Relaxed structures from a DFT study of interstitial W in MgZn3Se4 (P-43m)

They can include metastable forms and reference structures, such as a clean host or a free molecule. Learned potentials proposed many of the starting structures, and made any amorphous part.

A periodic cell (Mg6Se24WZn18, charge +4, net moment 2 μB), relaxed in r2SCAN with forces of up to 0.13 eV/Å left:
49
Lattice="-5.7376 -5.7376 5.7376 -5.7376 5.7376 5.7376 -5.7376 0 -11.4751" pbc="T T T"
Se -7.2 1.406 -7.24
Zn -8.605 -2.617 -5.741
Mg -5.729 0.006 -5.713
Zn -8.601 2.631 -5.746
Se -9.989 -4.311 -4.299
Se -7.16 -1.467 -4.253
Se -10.003 1.409 -4.248
Zn -11.198 3.146 -3.142
Zn -8.524 -0.008 -2.873
Zn -2.893 -0.028 -2.861
Zn -11.743 -2.59 -2.603
Zn -5.412 2.572 -2.584
Se -9.92 -1.52 -1.518
Se -4.278 -1.452 -1.475
Se -7.211 1.481 -1.466
Se -7.154 -4.223 -1.445
Se -15.708 -1.428 -1.414
Se -12.96 1.429 -1.447
Se -9.994 4.264 -1.43
W -14.344 0.034 -0.004
Mg -11.18 0.002 -0.001
Mg -5.739 -0.02 -0.003
Mg -0.294 0.001 -0.005
Zn -8.573 2.864 0.026
Zn -8.55 -2.872 0.05
Se -9.971 -4.286 1.432
Se -12.982 -1.425 1.408
Se -7.2 -1.451 1.47
Se -1.548 -1.528 1.511
Se -9.948 1.506 1.511
Se -4.26 1.476 1.459
Se -7.222 4.303 1.457
Zn -6.057 2.572 2.577
Zn -5.781 -2.86 2.853
Zn -8.584 -0.028 2.858
Zn -2.94 -0.014 2.864
Zn -11.432 2.874 2.879
Zn -14.305 0.033 3.116
Se -7.263 -4.23 4.221
Se -4.312 -1.467 4.247
Se -9.991 -1.434 4.279
Se -7.239 1.453 4.299
Zn -8.639 -2.875 5.707
Mg -11.476 -0.008 5.737
Mg -5.744 0.006 5.708
Zn -8.664 2.864 5.68
Se -7.217 -1.474 7.163
Se -10.057 1.515 7.18
Zn -8.642 0.033 8.352

A periodic cell (Mg6Se24WZn18, charge +2, net moment 2 μB), relaxed in r2SCAN with forces of up to 0.11 eV/Å left:
49
Lattice="-5.7376 -5.7376 5.7376 -5.7376 5.7376 5.7376 -5.7376 0 -11.4751" pbc="T T T"
Se -7.192 -1.472 -9.944
Se -7.208 1.48 -7.19
Zn -8.785 -2.682 -5.93
Zn -8.663 2.877 -5.776
Mg -5.76 0.016 -5.71
Se -9.969 -4.21 -4.311
Se -7.209 -1.564 -4.255
Se -10.012 1.477 -4.254
Se -12.951 -1.436 -4.245
Zn -11.519 -2.841 -2.858
Zn -8.595 0.017 -2.887
Zn -2.821 0.067 -2.852
Zn -11.492 2.842 -2.842
Zn -5.539 -2.695 -2.683
Se -9.913 -1.546 -1.566
Se -7.141 -4.216 -1.495
Se -7.235 1.482 -1.476
Se -4.178 -1.343 -1.356
Se -10.066 4.229 -1.407
Se -12.981 1.449 -1.321
Mg -11.358 -0.185 -0.14
Zn -8.619 -2.862 0.027
Mg -5.775 0.056 0.044
Zn -8.617 2.863 0.019
Se -12.902 -1.447 1.421
Se -10.013 -4.268 1.478
Se -7.254 -1.445 1.462
W -13.009 1.428 1.526
Se -10.167 1.457 1.475
Se -4.277 1.512 1.472
Se -7.255 4.275 1.474
Zn -5.777 -2.856 2.844
Zn -2.862 0.065 2.832
Zn -11.443 -2.872 2.913
Zn -8.661 -0.038 2.906
Zn -5.773 2.867 2.854
Zn -14.421 -0.197 2.973
Se -4.367 -1.332 4.18
Se -7.278 1.497 4.236
Se -7.175 -4.229 4.304
Se -10.02 -1.479 4.303
Se -4.319 4.253 4.273
Mg -5.808 0.071 5.744
Mg -5.746 5.713 5.746
Zn -8.601 -2.86 5.761
Mg -11.459 -0.021 5.774
Zn -8.58 2.869 5.793
Se -10.006 1.485 7.24
Zn -8.669 -0.046 8.635

A periodic cell (Mg6Se24WZn18), relaxed in r2SCAN with forces of up to 0.11 eV/Å left:
49
Lattice="-5.7376 -5.7376 5.7376 -5.7376 5.7376 5.7376 -5.7376 0 -11.4751" pbc="T T T"
Se -7.368 1.4 -7.154
Se -9.889 -1.638 -7.049
Mg -5.674 0.029 -5.819
Zn -8.732 2.848 -5.792
Mg -11.405 -0.094 -5.733
Zn -8.021 -3.443 -5.615
Se -10.128 1.589 -4.281
Se -10.398 -4.106 -4.127
Se -7.303 -1.069 -4.126
Se -4.33 1.403 -4.134
W -8.32 -3.131 -3.163
Zn -11.463 3.083 -2.878
Zn -11.884 -2.793 -2.786
Zn -8.677 0.377 -2.796
Zn -5.721 2.826 -2.772
Zn -2.93 -0.079 -2.73
Se -12.746 1.303 -1.723
Se -9.887 -1.6 -1.59
Se -4.376 -1.625 -1.569
Se -9.912 4.404 -1.576
Se -7.191 1.576 -1.332
Se -7.353 -4.091 -1.082
Mg -11.33 -0.088 -0.134
Mg -5.728 -0.107 -0.052
Mg -0.074 0.016 0.007
Zn -8.615 3.078 -0.033
Zn -8.677 -2.778 0.421
Se -12.746 -1.706 1.249
Se -9.749 1.311 1.293
Se -1.559 -1.401 1.482
Se -4.352 1.435 1.485
Se -7.221 4.324 1.536
Se -7.143 -1.396 1.649
Zn -13.682 0.202 2.193
Zn -11.613 2.286 2.283
Zn -3.041 -0.084 2.93
Zn -5.786 2.862 2.879
Zn -5.714 -2.843 3.026
Zn -8.507 0.051 3.021
Se -7.286 -4.252 4.311
Se -10.049 -1.402 4.28
Se -7.162 1.508 4.393
Zn -8.672 2.948 5.731
Zn -8.711 -2.895 5.765
Mg -11.491 0.025 5.796
Se -7.361 -1.404 7.15
Se -10.077 1.554 7.224
Zn -8.732 0.042 8.52
Se -10.049 -1.402 10.003

A periodic cell (Mg6Se24WZn18, net moment 2 μB), relaxed in r2SCAN with forces of up to 0.19 eV/Å left:
49
Lattice="-5.7376 -5.7376 5.7376 -5.7376 5.7376 5.7376 -5.7376 0 -11.4751" pbc="T T T"
Se -9.891 -1.584 -7.131
Se -7.336 1.386 -7.113
Zn -8.38 -3.315 -5.81
Mg -5.682 -0.066 -5.832
Mg -11.414 -0.099 -5.739
Zn -8.709 2.79 -5.735
Se -4.268 1.404 -4.266
Se -10.767 -4.254 -4.165
Se -10.03 1.439 -4.249
Se -12.969 4.218 -4.218
Se -7.064 -1.336 -4.045
W -8.719 -3.313 -3.36
Zn -2.813 0.032 -2.879
Zn -11.348 2.973 -2.864
Zn -8.559 0.141 -2.81
Zn -5.67 2.763 -2.794
Zn -11.867 -2.722 -2.696
Zn -5.523 -2.72 -2.729
Se -12.788 1.348 -1.713
Se -9.85 4.363 -1.573
Se -9.975 -1.504 -1.502
Se -15.75 -1.443 -1.451
Se -7.196 1.52 -1.353
Se -7.129 -3.958 -1.334
Se -4.097 -1.373 -1.341
Mg -11.472 0.027 -0.004
Mg -5.731 -0.003 0.046
Zn -8.672 2.955 0.009
Zn -8.616 -2.782 0.211
Se -12.741 -1.754 1.293
Se -10.033 1.522 1.501
Se -4.266 1.474 1.502
Se -7.2 4.271 1.492
Se -7.207 -1.367 1.593
Zn -13.931 0.045 2.211
Zn -5.707 -2.795 2.929
Zn -2.921 -0.059 2.886
Zn -8.618 0.098 2.932
Zn -5.734 2.864 2.886
Se -7.251 -4.187 4.24
Se -10.038 -1.431 4.26
Se -7.156 1.467 4.334
Mg -5.953 5.627 5.613
Zn -8.66 -2.855 5.746
Mg -11.566 0.001 5.687
Zn -8.571 2.802 5.819
Se -7.347 -1.378 7.177
Se -10.13 1.498 7.176
Zn -8.736 0.058 8.532

A periodic cell (Mg6Se24WZn18, net moment 4 μB), relaxed in r2SCAN with forces of up to 0.19 eV/Å left:
49
Lattice="-5.7376 -5.7376 5.7376 -5.7376 5.7376 5.7376 -5.7376 0 -11.4751" pbc="T T T"
Se -7.197 1.447 -7.259
Se -10.007 4.231 -7.199
Mg -5.61 0.03 -5.877
Zn -8.586 -2.762 -5.842
Zn -8.624 2.772 -5.776
Se -10.409 -3.909 -4.638
Se -7.158 -1.361 -4.307
Se -10.036 1.425 -4.291
Se -12.934 4.226 -4.253
W -8.536 -3.487 -2.974
Zn -5.637 -2.768 -2.872
Zn -11.617 -2.748 -2.861
Zn -2.805 0.026 -2.888
Zn -8.606 0.058 -2.869
Zn -11.491 2.789 -2.861
Zn -5.703 2.767 -2.85
Se -10.016 -1.426 -1.451
Se -4.179 -1.391 -1.462
Se -9.997 4.117 -1.475
Se -7.187 1.425 -1.436
Se -12.971 1.453 -1.44
Se -6.878 -3.94 -1.096
Mg -5.722 -0.038 0.024
Zn -8.614 2.791 0.022
Zn -8.607 -2.754 0.146
Mg -11.575 0.005 0.107
Se -12.893 -1.694 1.418
Se -4.277 1.492 1.445
Se -9.967 -4.292 1.451
Se -10.031 1.455 1.511
Se -7.22 4.219 1.474
Se -7.221 -1.356 1.583
Zn -14.294 -0.207 2.785
Zn -2.852 0.031 2.778
Zn -5.745 -2.819 2.893
Zn -5.748 2.846 2.88
Zn -8.642 0.047 2.96
Se -7.203 -4.249 4.249
Se -4.25 -1.365 4.19
Se -10.028 -1.497 4.268
Se -7.214 1.486 4.31
Zn -8.602 -2.871 5.729
Mg -5.764 -0.041 5.729
Mg -5.805 5.649 5.682
Mg -11.434 -0.084 5.813
Zn -8.622 2.869 5.756
Se -7.332 -1.368 7.21
Se -10.04 1.503 7.239
Zn -8.688 0.057 8.643

A periodic cell (Mg6Se24WZn18, charge -2, net moment 2 μB), relaxed in r2SCAN with forces of up to 0.27 eV/Å left:
49
Lattice="-5.7376 -5.7376 5.7376 -5.7376 5.7376 5.7376 -5.7376 0 -11.4751" pbc="T T T"
Se -7.297 1.402 -7.252
Se -9.914 -1.577 -7.198
Zn -8.383 -3.07 -5.847
Mg -5.666 0.051 -5.848
Zn -8.612 2.787 -5.773
Mg -11.377 -0.112 -5.724
Se -10.454 -4.294 -4.261
Se -10.048 1.51 -4.306
Se -7.057 -1.032 -4.103
W -8.234 -3.299 -3.345
Zn -11.687 -2.81 -2.852
Zn -2.882 -0.066 -2.885
Zn -5.724 2.791 -2.887
Zn -11.455 2.923 -2.899
Zn -8.647 0.195 -2.806
Se -9.825 -1.668 -1.688
Se -12.747 1.274 -1.701
Se -4.249 -1.58 -1.555
Se -9.921 4.285 -1.531
Se -7.16 1.533 -1.387
Se -7.082 -4.06 -1.065
Mg -5.729 -0.113 -0.095
Zn -8.581 2.917 0.009
Zn -8.646 -2.755 0.199
Mg -12.306 0.814 0.816
Se -12.796 -1.692 1.293
Se -9.786 1.304 1.339
Se -4.287 1.4 1.405
Se -9.981 -4.303 1.492
Se -7.156 4.243 1.5
Se -7.12 -1.416 1.579
Zn -11.409 2.661 2.641
Zn -14.152 -0.069 2.695
Zn -2.909 -0.074 2.82
Zn -5.698 -2.898 2.888
Zn -8.511 0.028 2.934
Zn -5.707 2.804 2.852
Se -7.236 -4.303 4.209
Se -10.001 -1.475 4.223
Se -7.115 1.446 4.34
Mg -5.79 5.659 5.64
Zn -8.636 -2.927 5.679
Mg -11.45 -0.05 5.741
Zn -8.619 2.841 5.712
Se -7.303 -1.467 7.101
Se -10.007 1.451 7.198
Se -7.239 4.238 7.158
Zn -8.616 -0.007 8.536
Se -9.975 -1.5 9.96

A periodic cell (Mg6Se24WZn18, charge -4), relaxed in r2SCAN with forces of up to 0.20 eV/Å left:
49
Lattice="-5.7376 -5.7376 5.7376 -5.7376 5.7376 5.7376 -5.7376 0 -11.4751" pbc="T T T"
Se -7.148 1.453 -7.245
Zn -8.817 -2.68 -6.514
Mg -11.359 -0.087 -5.741
Mg -5.818 -0.137 -5.734
Zn -8.586 2.79 -5.709
Se -10.132 -3.803 -4.819
Se -7.726 -1.407 -4.77
Se -12.863 -1.533 -4.345
Se -9.949 1.39 -4.303
Se -4.293 1.353 -4.346
Se -12.785 4.297 -4.341
W -8.308 -3.227 -3.056
Zn -14.181 -0.08 -2.98
Zn -2.812 -0.019 -2.98
Zn -5.793 2.728 -3.001
Zn -11.367 2.74 -2.947
Zn -5.882 -2.7 -2.557
Zn -10.687 -3.272 -2.068
Zn -8.247 -0.84 -2.04
Se -12.955 1.483 -1.576
Se -15.64 -1.502 -1.533
Se -4.107 -1.399 -1.393
Se -7.177 1.374 -1.443
Se -10.05 4.097 -1.373
Se -10.547 -0.955 -1.062
Zn -8.823 -2.796 -0.41
Mg -17.061 0.024 -0.101
Mg -5.685 -0.02 0.037
Zn -8.61 2.702 0.033
Mg -12.401 0.879 0.999
Se -7.325 -1.51 1.288
Se -4.177 1.577 1.321
Se -7.123 4.164 1.462
Se -13.079 -1.561 1.595
Se -9.987 1.599 1.679
Zn -5.818 -2.921 2.545
Zn -2.718 0.131 2.657
Zn -8.567 -0.003 2.759
Zn -5.662 2.817 2.877
Zn -14.507 0.073 3.135
Se -4.486 -1.207 3.707
Se -7.111 -4.305 4.115
Se -9.916 -1.611 4.076
Se -7.125 1.408 4.251
Se -12.732 1.246 4.728
Zn -8.439 -2.8 5.588
Zn -8.468 2.852 5.694
Mg -11.198 -0.278 5.753
Se -9.88 1.42 7.137

A periodic cell (Mg6Se24WZn18, charge -4, net moment 2 μB), relaxed in r2SCAN with forces of up to 0.14 eV/Å left:
49
Lattice="-5.7376 -5.7376 5.7376 -5.7376 5.7376 5.7376 -5.7376 0 -11.4751" pbc="T T T"
Zn -8.485 -0.146 -8.548
Se -7.351 1.353 -7.062
Zn -9.363 -3.735 -6.181
Mg -5.727 -0.081 -5.792
Mg -11.332 -5.649 -5.556
Mg -11.41 -0.209 -5.619
Zn -8.785 2.913 -5.537
Se -7.116 -1.441 -4.218
Se -12.848 4.15 -4.231
Se -10.017 1.302 -4.146
Se -10.572 -3.796 -3.978
Zn -2.723 -0.042 -2.943
Zn -8.453 -0.081 -2.81
Zn -11.431 2.7 -2.732
Zn -12.578 -1.881 -1.856
Se -9.922 4.317 -1.596
Se -4.139 -1.451 -1.512
Se -7.076 1.511 -1.504
Se -9.888 -1.471 -1.437
Se -12.535 1.771 -0.82
W -14.168 -0.419 -0.412
Zn -8.477 -2.907 -0.121
Mg -5.658 -0.023 -0.066
Zn -8.5 2.979 -0.124
Mg -11.062 0.026 0.13
Se -9.861 -4.36 1.354
Se -7.187 -1.427 1.411
Se -4.138 1.329 1.421
Se -7.065 4.232 1.389
Se -9.706 1.62 1.557
Se -12.549 -1.133 1.73
Zn -14.959 -0.113 2.069
Zn -11.337 -2.954 2.689
Zn -5.79 -2.848 2.813
Zn -5.682 2.599 2.8
Zn -11.442 2.885 2.846
Zn -8.536 -0.019 2.907
Se -4.726 4.405 3.978
Se -12.912 1.455 4.149
Se -4.29 -1.567 4.225
Se -9.951 -1.531 4.215
Se -7.177 -4.287 4.25
Se -7.101 1.339 4.339
Mg -11.455 0.015 5.584
Zn -8.526 -2.86 5.711
Zn -8.488 2.887 5.679
Se -10.091 1.611 7.017
Se -7.451 -1.315 7.19
Zn -8.819 0.349 8.666

A periodic cell (Mg6Se24WZn18, charge +6), relaxed in r2SCAN with forces of up to 0.23 eV/Å left:
49
Lattice="-5.7376 -5.7376 5.7376 -5.7376 5.7376 5.7376 -5.7376 0 -11.4751" pbc="T T T"
Se -7.187 1.409 -7.243
Zn -8.601 -2.447 -5.733
Mg -5.713 0.033 -5.684
Zn -8.615 2.515 -5.73
Se -9.898 -4.381 -4.355
Se -7.124 -1.464 -4.221
Se -10.018 1.404 -4.199
Zn -11.152 3.219 -3.185
Zn -2.893 -0.026 -2.86
Zn -8.489 0.005 -2.843
Zn -11.782 -2.526 -2.539
Zn -5.328 2.548 -2.541
Se -9.876 -1.563 -1.544
Se -4.269 -1.428 -1.464
Se -7.188 1.519 -1.48
Se -7.096 -4.189 -1.433
Se -15.657 -1.365 -1.356
Se -13.015 1.358 -1.351
Se -10.009 4.256 -1.406
W -14.327 -0.003 0.015
Mg -11.015 -0.032 0.021
Mg -5.726 0.009 0
Mg -0.43 -0.009 0.017
Zn -8.516 2.891 0.036
Zn -8.5 -2.864 0.082
Se -9.942 -4.264 1.43
Se -13.015 -1.373 1.386
Se -7.179 -1.419 1.475
Se -9.896 1.532 1.516
Se -4.259 1.516 1.48
Se -7.203 4.331 1.476
Se -1.575 -1.551 1.564
Zn -6.103 2.554 2.555
Zn -5.822 -2.849 2.861
Zn -8.547 -0.016 2.878
Zn -2.962 0.017 2.86
Zn -11.364 2.877 2.883
Zn -14.29 0.046 3.301
Se -7.277 -4.21 4.227
Se -4.331 -1.454 4.235
Se -9.973 -1.407 4.276
Se -7.233 1.485 4.323
Zn -8.659 -2.855 5.705
Mg -5.744 0.032 5.707
Zn -8.678 2.879 5.673
Mg -11.451 -0.014 5.751
Se -7.186 -1.485 7.159
Se -10.073 1.553 7.198
Zn -8.631 0.04 8.21

A periodic cell (Mg6Se24WZn18, charge -3, net moment 1 μB), relaxed in r2SCAN with forces of up to 0.22 eV/Å left:
49
Lattice="-5.7376 -5.7376 5.7376 -5.7376 5.7376 5.7376 -5.7376 0 -11.4751" pbc="T T T"
Se -7.12 1.448 -7.254
Zn -8.787 -2.704 -6.509
Mg -11.392 -0.063 -5.75
Mg -5.793 -0.126 -5.736
Zn -8.587 2.791 -5.735
Se -10.057 -3.887 -4.811
Se -7.622 -1.494 -4.761
Se -12.853 -1.546 -4.345
Se -9.909 1.356 -4.322
Se -4.313 1.381 -4.313
Se -12.779 4.285 -4.335
W -8.231 -3.295 -3.021
Zn -14.205 -0.114 -2.992
Zn -2.804 -0.005 -2.967
Zn -11.339 2.716 -2.992
Zn -5.814 2.786 -2.973
Zn -5.834 -2.603 -2.502
Zn -10.694 -3.295 -2.197
Zn -8.221 -0.819 -2.143
Se -12.935 1.451 -1.623
Se -15.658 -1.515 -1.542
Se -7.188 1.373 -1.459
Se -4.086 -1.357 -1.353
Se -10.069 4.068 -1.377
Se -10.461 -1.049 -1.085
Zn -8.869 -2.793 -0.301
Mg -17.086 0.009 -0.117
Zn -8.623 2.695 0.032
Mg -5.697 0.008 0.054
Mg -12.383 0.852 0.886
Se -7.34 -1.476 1.318
Se -4.18 1.58 1.335
Se -7.156 4.162 1.462
Se -13.1 -1.527 1.57
Se -10.046 1.63 1.68
Zn -5.801 -2.88 2.571
Zn -2.712 0.126 2.657
Zn -8.625 0.021 2.782
Zn -5.678 2.813 2.871
Zn -14.55 0.015 3.134
Se -4.452 -1.212 3.751
Se -7.113 -4.278 4.114
Se -9.965 -1.566 4.118
Se -7.154 1.416 4.243
Se -12.775 1.314 4.717
Zn -8.458 -2.794 5.595
Zn -8.47 2.85 5.715
Mg -11.25 -0.238 5.804
Se -9.892 1.432 7.152

A periodic cell (Mg6Se24WZn18, charge -1, net moment 1 μB), relaxed in r2SCAN with forces of up to 0.23 eV/Å left:
49
Lattice="-5.7376 -5.7376 5.7376 -5.7376 5.7376 5.7376 -5.7376 0 -11.4751" pbc="T T T"
Se -9.897 -1.582 -7.176
Se -7.305 1.38 -7.207
Zn -8.347 -3.104 -5.896
Mg -5.637 0.023 -5.848
Zn -8.63 2.8 -5.77
Mg -11.386 -0.096 -5.737
Se -10.021 1.488 -4.304
Se -10.507 -4.214 -4.191
Se -4.234 1.41 -4.234
Se -7.079 -1.144 -4.144
W -8.339 -3.363 -3.37
Zn -2.867 -0.079 -2.862
Zn -5.703 2.775 -2.862
Zn -11.409 2.937 -2.927
Zn -11.797 -2.739 -2.773
Zn -8.612 0.178 -2.818
Se -9.806 -1.702 -1.717
Se -12.71 1.294 -1.718
Se -9.882 4.297 -1.559
Se -4.261 -1.579 -1.538
Se -15.705 -1.472 -1.505
Se -7.163 1.517 -1.388
Se -7.147 -4.102 -1.142
Mg -5.717 -0.098 -0.068
Zn -8.578 2.923 0.006
Zn -8.641 -2.763 0.216
Mg -12.295 0.787 0.783
Se -12.732 -1.722 1.26
Se -9.831 1.351 1.361
Se -4.282 1.411 1.426
Se -7.152 4.26 1.484
Se -7.133 -1.415 1.576
Zn -14.086 -0.161 2.624
Zn -11.438 2.676 2.666
Zn -2.911 -0.069 2.829
Zn -5.704 2.83 2.849
Zn -5.705 -2.88 2.908
Zn -8.528 0.034 2.928
Se -7.231 -4.291 4.232
Se -9.996 -1.476 4.223
Se -7.119 1.458 4.321
Zn -8.643 -2.919 5.697
Mg -11.427 -0.035 5.73
Zn -8.6 2.849 5.715
Mg -5.788 5.666 5.65
Se -7.323 -1.429 7.105
Se -10.021 1.488 7.195
Se -7.223 4.248 7.173
Zn -8.631 0.034 8.535

A periodic cell (Mg6Se24WZn18, charge -1, net moment 3 μB), relaxed in r2SCAN with forces of up to 0.17 eV/Å left:
49
Lattice="-5.7376 -5.7376 5.7376 -5.7376 5.7376 5.7376 -5.7376 0 -11.4751" pbc="T T T"
Se -9.924 -1.559 -7.232
Se -7.279 1.381 -7.22
Zn -8.476 -3.102 -5.893
Mg -5.642 0.005 -5.868
Mg -11.402 -0.112 -5.756
Zn -8.621 2.78 -5.775
Se -10.521 -4.373 -4.266
Se -9.982 1.412 -4.31
Se -12.919 4.204 -4.284
Se -6.914 -1.2 -4.037
W -8.37 -3.332 -3.383
Zn -11.7 -2.841 -2.861
Zn -2.805 0.012 -2.929
Zn -5.715 2.754 -2.9
Zn -11.386 2.856 -2.922
Zn -8.598 0.072 -2.805
Se -12.778 1.294 -1.715
Se -9.916 -1.625 -1.646
Se -9.902 4.254 -1.548
Se -4.07 -1.389 -1.374
Se -7.188 1.495 -1.396
Se -6.971 -3.979 -1.212
Mg -5.727 -0.031 -0.011
Zn -8.626 2.872 0.012
Zn -8.621 -2.748 0.103
Mg -12.375 0.77 0.761
Se -12.797 -1.712 1.297
Se -9.949 -4.304 1.423
Se -4.248 1.431 1.443
Se -7.196 -1.379 1.546
Se -9.989 1.469 1.485
Se -7.176 4.226 1.471
Zn -14.197 -0.12 2.644
Zn -5.709 -2.841 2.839
Zn -2.867 -0.079 2.816
Zn -8.621 0.032 2.924
Zn -5.707 2.811 2.854
Zn -11.22 2.975 2.961
Se -7.201 -4.246 4.187
Se -10.032 -1.508 4.226
Se -4.239 4.227 4.222
Se -7.15 1.431 4.299
Mg -5.84 5.62 5.579
Zn -8.621 -2.92 5.678
Mg -11.47 -0.061 5.717
Zn -8.553 2.795 5.783
Se -7.292 -1.468 7.109
Se -10.04 1.445 7.181
Zn -8.636 -0.015 8.523

A periodic cell (Mg6Se24WZn18, charge +1, net moment 1 μB), relaxed in r2SCAN with forces of up to 0.12 eV/Å left:
49
Lattice="-5.7376 -5.7376 5.7376 -5.7376 5.7376 5.7376 -5.7376 0 -11.4751" pbc="T T T"
Se -7.192 -1.465 -9.96
Se -7.217 1.479 -7.179
Zn -8.791 -2.781 -5.907
Mg -5.76 -0.006 -5.715
Zn -8.646 2.891 -5.748
Se -10.034 -4.211 -4.309
Se -7.214 -1.557 -4.261
Se -10.011 1.478 -4.254
Se -12.962 -1.44 -4.24
Zn -11.507 -2.865 -2.861
Zn -8.601 -0.009 -2.887
Zn -2.839 0.051 -2.868
Zn -11.483 2.847 -2.841
Zn -5.567 -2.781 -2.685
Se -9.934 -1.541 -1.544
Se -7.228 1.479 -1.485
Se -7.15 -4.208 -1.42
Se -4.192 -1.38 -1.383
Se -12.952 1.445 -1.379
Se -10.034 4.25 -1.433
Mg -11.356 -0.116 -0.13
Zn -8.623 -2.874 0.032
Mg -5.774 0.037 0.025
Mg -0.012 -0.004 -0.002
Zn -8.614 2.857 0.007
Se -12.89 -1.432 1.404
Se -10.035 -4.267 1.488
Se -7.262 -1.43 1.472
W -12.99 1.473 1.521
Se -10.101 1.455 1.452
Se -4.28 1.497 1.469
Se -7.24 4.27 1.474
Zn -5.788 -2.84 2.847
Zn -2.859 0.052 2.844
Zn -11.471 -2.842 2.896
Zn -8.671 -0.006 2.905
Zn -5.766 2.864 2.864
Zn -14.412 -0.102 2.965
Se -4.343 -1.367 4.199
Se -7.199 -4.232 4.287
Se -10.025 -1.469 4.302
Se -7.255 1.488 4.259
Se -4.312 4.258 4.276
Zn -8.608 -2.852 5.759
Mg -11.462 -0.003 5.775
Mg -5.787 0.046 5.756
Zn -8.583 2.864 5.795
Se -10.012 1.492 7.249
Zn -8.656 -0.022 8.646

A periodic cell (Mg6Se24WZn18, charge +1, net moment 3 μB), relaxed in r2SCAN with forces of up to 0.18 eV/Å left:
49
Lattice="-5.7376 -5.7376 5.7376 -5.7376 5.7376 5.7376 -5.7376 0 -11.4751" pbc="T T T"
Se -7.197 -1.481 -9.918
Se -7.225 1.483 -7.14
Zn -8.817 -2.641 -5.926
Mg -11.487 0.06 -5.668
Zn -8.632 2.921 -5.708
Mg -5.846 -0.031 -5.624
Se -10.299 -3.978 -4.468
Se -7.294 -1.625 -4.197
Se -10.005 1.505 -4.192
Zn -2.82 0.045 -2.925
Zn -11.606 -2.748 -2.783
Zn -8.611 -0.002 -2.843
Zn -11.587 2.76 -2.768
Se -7.121 1.49 -1.56
Se -7.071 -4.198 -1.526
Se -9.999 -1.459 -1.475
Se -4.171 -1.419 -1.501
Se -13.092 1.395 -1.263
Se -10.205 4.01 -1.177
Zn -8.58 -2.856 -0.057
Mg -5.685 0.016 -0.055
Mg -0.093 -0.02 -0.021
Zn -8.391 2.821 0.039
Mg -11.29 0.043 0.051
Se -9.984 -4.268 1.397
Se -7.155 -1.48 1.386
Se -12.874 -1.394 1.437
Se -4.255 1.523 1.417
Se -7.115 4.333 1.439
Se -9.753 1.437 1.485
W -13.532 1.198 1.729
Zn -5.748 -2.867 2.821
Zn -11.365 -2.818 2.832
Zn -2.854 0.107 2.819
Zn -11.214 2.825 2.836
Zn -8.436 -0.048 2.895
Zn -5.726 2.868 2.853
Zn -14.839 -0.316 3.121
Se -4.372 -1.287 4.137
Se -7.208 -4.231 4.233
Se -9.926 -1.441 4.231
Se -7.162 1.506 4.291
Se -4.321 4.26 4.307
Zn -8.572 -2.833 5.721
Mg -11.375 0.021 5.69
Zn -8.566 2.9 5.739
Se -7.273 -1.383 7.242
Se -9.978 1.511 7.206
Zn -8.712 -0.009 8.65

A periodic cell (Mg6Se24WZn18, charge +3, net moment 3 μB), relaxed in r2SCAN with forces of up to 0.11 eV/Å left:
49
Lattice="-5.7376 -5.7376 5.7376 -5.7376 5.7376 5.7376 -5.7376 0 -11.4751" pbc="T T T"
Se -7.201 -1.47 -9.931
Se -7.208 1.496 -7.182
Zn -8.811 -2.695 -5.937
Zn -8.665 2.903 -5.786
Mg -5.757 0.048 -5.709
Se -9.923 -4.289 -4.27
Se -7.204 -1.571 -4.27
Se -10.002 1.498 -4.263
Se -12.937 -1.437 -4.247
Zn -11.53 -2.843 -2.861
Zn -8.61 0.056 -2.881
Zn -11.496 2.846 -2.859
Zn -2.834 0.065 -2.843
Zn -5.521 -2.7 -2.683
Se -9.876 -1.578 -1.599
Se -7.222 1.505 -1.499
Se -10.118 4.189 -1.358
Se -4.189 -1.352 -1.349
Se -12.98 1.436 -1.311
Mg -11.292 -0.193 -0.202
Zn -8.614 -2.873 0.034
Mg -5.773 0.071 0.041
Zn -8.594 2.871 0.014
Se -7.25 -1.45 1.444
Se -10.021 -4.247 1.485
Se -12.943 -1.321 1.46
Se -10.163 1.44 1.469
W -12.947 1.463 1.472
Se -4.274 1.51 1.477
Se -7.264 4.279 1.479
Zn -5.787 -2.866 2.84
Zn -2.873 0.065 2.846
Zn -5.773 2.862 2.847
Zn -11.425 -2.824 2.919
Zn -8.626 -0.058 2.932
Zn -14.512 -0.201 3.052
Se -4.383 -1.343 4.186
Se -12.911 1.445 4.187
Se -7.276 1.506 4.235
Se -7.179 -4.234 4.305
Se -10 -1.474 4.317
Se -4.325 4.256 4.266
Mg -5.809 0.084 5.742
Mg -5.769 5.693 5.732
Zn -8.592 -2.872 5.77
Mg -11.441 -0.04 5.792
Zn -8.578 2.866 5.798
Se -10.006 1.488 7.24
Zn -8.691 -0.066 8.607
